First-principles data

Within r²SCAN+rVV10, monoclinic iridium tribromide (space group #12) is found to have an exfoliation energy of 15.1 meV/Å², an exfoliation energy of 66 meV/atom and a layer ionisation energy of 6.06 eV.

monoclinic strontium monofluorophosphate(102) (space group #14) (outermost layer F (out of SrPO2F), subsurface SrPO2 (out of SrPO2F) and O) was studied in DFT-r2SCAN, where its filled surface states above valence top equals 0.23 eV, its empty surface states below conduction bottom equals 0.33 eV and its tensile surface stress averaged over directions equals 0.3 N/m.

Within DFT-HSE06, cubic TiVF6(100) (space group #225) (outermost layer F, subsurface TiVF4, from the bulk band edges) is found to have an ionization energy of 5.8 eV.

Within r²SCAN+rVV10 with HSE06 band edges, interstitial Te in zinc-blende CdTe (space group F-43m) (in the growth that favours it most) is found to have a formation energy with Fermi level in mid gap of 1.78 eV.

Within DFT-r2SCAN, paired Ga-on-In and In-on-Ga antisites in cubic ordered In0.75Ga1.25O3 (space group #230) (charge: 0) is found to have an energy to exchange two nearby atoms of 1.72 eV.

Within r²SCAN with HSE06 band edges, N on S's site in LaCuOS (space group P4/nmm) (in the growth that favours it most) (remark: further charges may be stable) is found to have a formation energy with Fermi level at valence band top (charge 0) of 3.83 eV and a formation energy with Fermi level at valence band top (charge -1) of 4.88 eV.

Within DFT-HSE06, the fluorine-carbon pair (F_{i}–C_{Si}) in α-quartz silicon dioxide (remark: C_Si–F_i(+1) can rearrange into a lower defect; C_Si–F_i(0) can rearrange into a lower defect; C_Si–F_i can rearrange into a lower defect) is found to have a transition level above valence band (+1/0) of 1.70 eV and a transition level below conduction band (+1/0) of 6.08 eV.

Antisite tin on the zinc sublattice in kesterite AZTS was studied in r²SCAN with HSE06 band edges (remark: further charges may be stable), where its zero phonon line (hole capture at charge +1) equals 0.90 eV, its relaxation energy (hole capture at charge +1) equals 0.46 eV, its mean phonon energy (hole capture at charge +1) equals 30 meV, its lower bound on the Huang Rhys factor (hole capture at charge +1) equals 15.3, its classical barrier to nonradiative capture (hole capture at charge +1) equals 0.10 eV and its emission peak if radiative (hole capture at charge +1) equals 0.44 eV.